First-principles data

SiH₃N(CH₃)₂ + PH₃ → CH₃N(CH₃)SiH₂PH₂ + H₂ (gas-phase protonolysis)
functional: transition-state theory with Eckart tunneling on PW6B95-D3(BJ)//ωB97X-D3(BJ)
remark: the same calculation in ωB97M-V missed its lab check on rates
log10 of the rate constant in cm³ molecule⁻¹ s⁻¹ (100 °C, high-pressure limit): -42.5
log10 of the rate constant in cm³ molecule⁻¹ s⁻¹ (200 °C, high-pressure limit): -36.6
log10 of the rate constant in cm³ molecule⁻¹ s⁻¹ (300 °C, high-pressure limit): -32.7
log10 of the rate constant in cm³ molecule⁻¹ s⁻¹ (400 °C, high-pressure limit): -30.0

wurtzite GaN (space group P63mc), Fe on Ga's site next to O on N's site, charge 0, spin 2, about Cs symmetry, nucleus: Ga with 4 N at 1.92 to 1.96 Å, 3.09 Å from the atom with the most spin, mean of 2 alike
functional: DFT-HSE06
remark: the isotropic part lacks core polarization
principal ⁶⁹Ga hyperfine value (smallest in size): 6.96 MHz
principal ⁶⁹Ga hyperfine value (middle in size): 7.81 MHz
principal ⁶⁹Ga hyperfine value (largest in size): 9.51 MHz

a free-standing (001) film of 4 cation layers cut from tetragonal (P42/nmc) ZrO2, indexed on a 3.6 × 3.6 × 5.2 Å cell, with 2 H2O taken up on each face per 26 Å² cell
functional: HSE06 on r2SCAN+rVV10 geometries
remark: not checked against measurements; it may have no barrier to the lower form; sensitive to the arrangement of H; only metastable
change in ionisation energy from the bare film (from the bulk band edge, mean of both faces): -2.68 eV

bare (111)-oriented platinum surface, ordered monolayer of the phosphonic acid C18H39O3P (R-PO(OH)2 → RPO3* + H2, R = octadecyl), 4.28 molecules per nm², 2 per cell
functional: rev-vdW-DF2
remark: this kind of calculation missed its lab check; such tilts were far too large
mean tilt of the tails from the surface normal: 42 degrees

the aqueous oxidation of the Si-H bond of Si-H on the dimer of a nine-atom cage cut from Si(100) and capped with H (a cluster model of silicon) by peracetic acid, 3 further explicit waters, etchant at 1 mol/L, one-step oxidation
functional: ωB97M-V/C-PCM//B3LYP-D4
remark: this method missed its lab check
Gibbs energy of the transition state relative to the separated reactants (Si-O forms, H-O forms, Si-H breaks, O-O breaks and H transfer, 25 °C): 148.4 kJ/mol

gaseous LaFCl2, name: dichlorofluorolanthanum
functional: G0W0@ωB97X-D3(BJ)//ωB97X-D3(BJ)
remark: not checked against measurements
binding energy of occupied level 1 (counted from the highest, with levels of like energy grouped): 11.4 eV
binding energy of occupied level 2 (counted from the highest, with levels of like energy grouped): 11.6 eV
binding energy of occupied level 3 (counted from the highest, with levels of like energy grouped): 11.8 eV
binding energy of occupied level 4 (counted from the highest, with levels of like energy grouped): 12.2 eV
binding energy of occupied level 5 (counted from the highest, with levels of like energy grouped): 14.1 eV
binding energy of occupied level 6 (counted from the highest, with levels of like energy grouped): 23.4 eV

Ir(111), with a quarter layer of O in fcc hollows (2×2), surface Ir atom (bonded to O and 9 Ir, and to Br of the adsorbate; 1.1 Å below the adsorbate-free surface's top heavy atom; one of 3 alike) beside reacted SiBr4 (split into Br2Si (on Ir and O) and 2 × Br (on Ir)), coverage 0.98 per nm²
functional: r2SCAN+rVV10
remark: other products may be lower
bond length Ir-O: 2.06 Å
shortest bond length Ir-Ir: 2.66 Å
longest bond length Ir-Ir: 2.82 Å
bond length Ir-Br (to the adsorbate): 2.69 Å

cubic yttrium sesquioxide, zirconium-vacancy pair (Zr_Y–V_O), in its lowest form at each charge
functional: DFT-r2SCAN
remark: the supercell may bias an open shell's anisotropy; not checked against measurements
lowest principal value of the elastic dipole (positive if it expands the crystal) (charge 0): -4.7 eV
middle principal value of the elastic dipole (positive if it expands the crystal) (charge 0): -2.5 eV
highest principal value of the elastic dipole (positive if it expands the crystal) (charge 0): -1.1 eV

non-crystalline In-Ga oxide of metal composition In:Ga = 1:1, O atom (bonded to 2 In and 2 Ga at 1.85 to 2.31 Å), defect-free, quenched sample 8
functional: DFT-r2SCAN
remark: such values missed their lab check; a learned potential made the glass
quadrupole coupling C_Q of ¹⁷O: -1.65 MHz
field-gradient asymmetry η: 0.14

Ti(0001) with 7.6 F per nm² on its terrace, etch step *TiF3 + *F → TiF4(g) (the Ti is an adatom, and takes F from the terrace), 1.19 nm² cell
functional: r2SCAN+rVV10
remark: r2SCAN+rVV10's magnetism here may be an artefact
zero-point correction to the activation barrier: -0.01 eV
zero-point correction to the reaction energy (to the separated products): -0.01 eV

interfacial Al dangling bond backed by three N, with H added, in Si₃N₄ on the polar faces of Al₀.₂₅Ga₀.₇₅N, 0.7 Å into the Al0.25Ga0.75N from interface 1, the metal face, (0001), of Al0.25Ga0.75N against Si3N4
functional: DFT-HSE06
remark: one site in one model; a lower structure may be missing; not checked against measurements
passivation reaction energy (negative if exothermic) exchanging atoms with H2 molecules (Fermi level at mid-gap of Al0.25Ga0.75N): 0.00 eV

non-crystalline In-Zn oxide of metal composition In:Zn = 1:1, O atom (neighbours Zn at 1.93 Å (which has 4 O), Zn at 1.95 Å (4 O), Zn at 1.98 Å (4 O), In at 2.29 Å (6 O)), defect-free, quenched sample 5, 1 eV broadening, energy scale calibrated to ZnO's measured peak
functional: r2SCAN with a full core hole
remark: such values missed their lab check; a learned potential made the glass
onset of the O K-edge absorption (where the cross-section reaches 0.25 Mb): 531.75 eV
centroid of the O K-edge absorption (over 528 to 548 eV): 538.72 eV
peak energy of the O K-edge absorption (1st of 4 peaks): 534.2 eV
peak energy of the O K-edge absorption (2nd of 4 peaks): 537.1 eV
peak energy of the O K-edge absorption (3rd of 4 peaks): 542.2 eV
peak energy of the O K-edge absorption (4th of 4 peaks): 545.6 eV

initially bare ZrN(100), after replacing 9.5 N per nm² by O, 0.84 nm² cell
functional: r2SCAN+rVV10
mean Bader charge before the modification (surface Zr bonded to 3 O of the added atoms): 1.99 e
mean Bader charge after the modification (surface Zr bonded to 3 O of the added atoms): 1.51 e
mean length of the intact back bonds to N before the modification (surface Zr bonded to 3 O of the added atoms): 2.166 Å
mean length of the intact back bonds to N after the modification (surface Zr bonded to 3 O of the added atoms): 2.298 Å

HfO₂ on SiO₂/Si(001), O atom (bonded to 2 Si at 1.61 to 1.68 Å with an angle of 137°; 1.6 Å from the defect's centre; 0.2 Å into the Si from the Si/SiO2 interface at the channel's upper face) at a Si dangling bond (backed by two Si and one O) (charge +1; 1.0 Å into the Si from the Si/SiO2 interface at the channel's upper face) in a stack
functional: DFT-HSE06
remark: one small model of the interface
intrinsic-atomic-orbital (IAO) charge of O (ground state): -0.86 e

Fe_4 on the (101) face of α-cristobalite SiO₂, single silanol number 4.9 OH/nm², unreacted with the surface
functional: DFT-PBEsol
remark: the same calculation in r2SCAN+rVV10 missed its lab check; may include a change of the surface itself; rests on an intact structure that is metastable against reacting with the surface
energy of the heaped or upright form less the flat-lying form: -0.78 eV

solid Ru(C5Me5)(CO)2Cl, molecular crystal, space group P-1, 2 formula units per primitive cell, an ordered model of a disordered crystal
functional: PBE0-D4//rev-vdW-DF2
remark: the same calculation in rev-vdW-DF2 missed its lab check on differences between like compounds; melting and decomposition are ignored; this method overstates metal-organics' vapor pressures, on average over tenfold
log10 of the vapor pressure in Pa (25 °C): -0.3
log10 of the vapor pressure in Pa (75 °C): 2.1
log10 of the vapor pressure in Pa (125 °C): 3.9
log10 of the vapor pressure in Pa (175 °C): 5.3
sublimation temperature at a vapor pressure of 1 Torr: 349 K

the aqueous cleavage of the Si-N bond of Si(OH)3-NHSiH3 (a cluster model of silicon nitride) by H3PO4, no further explicit waters, etchant at 1 mol/L, associative path
functional: B3LYP-D4/C-PCM
remark: this method missed its lab check; ωB97M-V's Si-N barriers are far below those from measured etch rates
Gibbs energy rise at 25 °C (between the two points that set ωB97M-V's barrier): 19.8 kJ/mol

TaB2 (space group P6/mmm), Ag migration by the interstitial mechanism
functional: HSE06 on r2SCAN geometries
remark: not checked against measurements; a hybrid on so coarse a k-mesh is unreliable in a metal
migration barrier (within the (001) plane): 3.61 eV

C vacancy near the interface of nitrided SiO₂ on the polar faces of 4H-SiC, 3.2 Å into the 4H-SiC from interface 2, the C face, (000-1), of 4H-SiC against nitrided SiO2, at a site bonded to 4 Si
functional: DFT-HSE06
remark: one site in one model; includes a wider rearrangement of the stack; involves a charge that breaks a bond of the interface's own; this method missed its lab check
transition level above valence band of 4H-SiC (-1/-2): 3.11 eV
transition level below conduction band of 4H-SiC (-1/-2): 0.03 eV
transition level above valence band of amorphous SiO2 (-1/-2): 5.41 eV
transition level below conduction band of amorphous SiO2 (-1/-2): 2.06 eV

cluster of 3 Fe atoms on Si(111) with each top Si atom bonded to one CH₃, lowest heaped or upright form
functional: r2SCAN+rVV10
remark: may include a change of the surface itself; an atom lies within the surface; the lowest form lies wholly beneath the top layer; its magnetic state differs between methods
shortest Fe-Fe distance within the cluster: 2.54 Å
shortest distance to a surface H atom: 1.95 Å
net Bader charge on the cluster: 0.15 e
net Hirshfeld spin moment on the cluster: 5.8 μB
adhesion energy against the free cluster frozen in this shape (positive if bound): 5.44 eV

amorphous Si₃N₄ slab bearing 4.3 NH₂ and 4.3 NH per square nanometer of surface, band of the antisymmetric Si-C stretch of CH3 bonded to Si (mixed with the rock of CH3 bonded to Si; the lower in wavenumber of 2 such; 2 modes per cell) at the reacting site after the step N-H* + SiMe3(NMe2) → N-SiMe3* + HNMe2, 1.2 nm² cell
functional: rev-vdW-DF2
remark: such values missed their lab check in r2SCAN+rVV10; one small patch, and a learned potential made the glass; the product may have lower forms
harmonic wavenumber (intensity-weighted mean): 666 cm-1

beta-Ga2O3 (space group C2/m), S on O's site next to a vacancy of O, on the O site with 3 Ga neighbours at a mean 1.91 Å and the O site with 4 Ga neighbours at a mean 2.01 Å, net spin 1 μB at charge +3 and 0 μB at charge +2
functional: DFT-HSE06
remark: one charge is never the lowest (negative U); the same atoms are lower as another defect; the pair isn't bound at some charges; such values missed their lab check
relaxation energy (charge +3, from the geometry of charge +2): 0.99 eV
Huang Rhys factor (charge +3, from the geometry of charge +2): 26
effective phonon energy (charge +3, along the +3/+2 configuration coordinate): 31 meV
relaxation energy (charge +2, from the geometry of charge +3): 1.42 eV
Huang Rhys factor (charge +2, from the geometry of charge +3): 34
effective phonon energy (charge +2, along the +3/+2 configuration coordinate): 38 meV

intermetallic IrAl (space group No. 221), vacancy-assisted osmium migration, on Ir's site, paired with a vacancy of Ir
functional: PBEsol on r2SCAN geometries
remark: not checked against measurements; an upper bound; activation energies built on it missed their lab check
migration barrier (in all three dimensions): 5.66 eV
top of the highest hop in which the guest moves (above the lowest guest-vacancy pair): 5.03 eV

the aqueous cleavage of the Ge-Si bond of GeH2(OH)-SiH3 (a cluster model of SiGe) by HF with H3O⁺, 3 further explicit waters, etchant at 1 mol/L, its parts already together, direct path with no adduct
functional: ωB97M-V/SMD//B3LYP-D4
remark: this method missed its lab check
electronic energy of the transition state relative to the separated reactants (Ge-F forms, Ge-Si breaks and 3 H transfers): 110.4 kJ/mol
electronic energy of the product complex relative to the separated reactants: -75.6 kJ/mol